DFT results

Formula; System; Method; Remark; Result
an As vacancy near the interface of Al2O3 on Ga-terminated GaAs(001); 1.7 Å into the GaAs from interface 1, the upper cation-terminated (001) face of GaAs against Al2O3, at a site bonded to 4 Ga; TASK; "one site in one model; a metastable level in HSE06; the defect moves or rebonds away from this site; includes a wider rearrangement of the stack; not converged with the cell's size; the same calculation in HSE06 missed its lab check"; "(0/-1) charge transition level above the VBM of GaAs 0.67 eV; (-1/-2) charge transition level above the VBM of GaAs 0.96 eV"
arsenic dangling bond with three Ga neighbours plus an added F atom, near the interface of a HfO₂ on GaAs(110) stack; 1.1 Å inside GaAs from its lower (110) interface with HfO₂ (interface 2); HISS; "one site in one model; one charge is only metastable; a lower structure may be missing; the passivant also bonds to other atoms; the passivant doesn't stay bonded at the defect; the defect moves or rebonds away from this site; a nearby site is lower; a lower state of another sort isn't counted; its depth differs with its charge; the same calculation in HSE06 missed its lab check"; (0/-1) charge transition level above the VBM of GaAs -1.51 eV